First-principles data

We ran r2SCAN+U on tetragonal K2NiF5 (space group P4/mmm) and found that its maximum local magnetic moment is 0.91 μ_B, its magnetisation μ_0M is 0.00 T and its FM stabilisation energy against the most favourable competing order is -81 meV per magnetic atom.

We ran r²SCAN on cubic Sc4As3Se (space group Pm-3m) and found that its density is 4.91 g/cm3, its E_hull (compound itself excluded from the hull) is 8 meV per atom and its D(E_F) is 0.24 per eV per atom.

When monoclinic TlSmW2O8 (space group C2/c) is calculated with r2SCAN+rVV10, the formation enthalpy is -2.62 eV atom⁻¹.

We ran r²SCAN on L12 Fe3Ga and found that its shear modulus G is 60 GPa and its modulus of elasticity in tension is 161 GPa.

When hexagonal Sc2Be3Zn (space group P63/mmc) is calculated with r²SCAN, the net magnetization is 0.00 μB/atom.

When hexagonal Zn2Mo3O8 (space group P63mc) (temperature: 300) is calculated with Boltzmann equation in the hybrid HSE06, the direction-averaged lattice thermal conductivity κ_lat at room temperature from the HSE06 phonon BTE is 9.87 W m⁻¹ K⁻¹, the lowest principal lattice thermal conductivity (LTC) at room temperature from an HSE06 phonon BTE calculation is 6.84 W m⁻¹ K⁻¹, the lattice thermal conductivity anisotropy ratio κ_max/κ_min at room temperature (BTE, HSE06) is 1.66, the HSE06-BTE average phonon linewidth normalized by frequency at room temperature is 1.20 % and the coherence fraction κ_C/κ_L at room temperature (HSE06, BTE) is 3.00 %.

When a hexagonal LiWN2(10-14) slab (space group P63/mmc) is calculated with r²SCAN, the surface formation energy is 1.11 J/m².

When hexagonal Ba3Pd2S (space group P63/mmc) is calculated with r²SCAN, the incompressibility is 35 GPa.

We ran a learned potential, harmonic, on a structure that the potential relaxed and DFT didn't on tetragonal Hf4NiSi (space group I422) and found that its lowest Γ-point optical phonon frequency from a machine-learned potential (negative if imaginary) is 70 1/cm, its highest Γ-point phonon frequency without LO-TO splitting (machine-learning potential) is 347 1/cm, its lowest vibrational wavenumber among modes that double the unit cell (machine-learned force field, negative when imaginary) is 53 1/cm, its frequency of the most unstable phonon mode with a machine-learned interatomic potential (negative, or 0 if all modes are stable) is 0 1/cm, its maximum phonon frequency (machine-learning potential) is 347 1/cm and its average phonon frequency from a machine-learning interatomic potential is 148 1/cm.

We ran r²SCAN on a monoclinic ordered Cd0.5Zn0.5P2(100) slab (space group Cc) (remark: may be polar) and found that its surface formation energy is 0.74 J/m².

When Lu3Al2B3O12 (space group Ia-3d) is calculated with r²SCAN, the incompressibility is 239 GPa.

We ran r²SCAN on tetragonal CuAlTe2 (copper aluminum ditelluride) (space group P-4m2) and found that its V/N is 27.4 Å^3/atom.

We ran r²SCAN on rhombohedral ZrSnO3 (space group R3m) and found that its net magnetization is 0.00 μB/atom.

When cubic Mg4CuAg3Sb4 (space group P-43m) is calculated with r2SCANh, the net magnetization is 0.00 μB/atom.

When the (112) surface of MoTc4Si3 (space group I4/mcm) is calculated with r²SCAN, the workfunction is 4.58 eV.

We ran Boltzmann equation in r2SCAN on orthorhombic InF3 (indium fluoride) (space group Cmcm) (temperature: 300) and found that its direction-averaged lattice contribution to the thermal conductivity at room temperature from Boltzmann transport theory at the r2SCAN level is 2.12 W m⁻¹ K⁻¹, its minimum over directions of the lattice thermal conductivity κ_l at room temperature from r2SCAN Boltzmann transport is 1.74 W m⁻¹ K⁻¹, its anisotropy factor κ_lat(max)/κ_lat(min) at room temperature from the BTE with the r2SCAN meta-GGA is 1.47, its average frequency-normalised phonon broadening at room temperature at the r2SCAN level is 5.0 % and its proportion of the phonon thermal conductivity due to interband tunnelling at room temperature in r2SCAN is 21 %.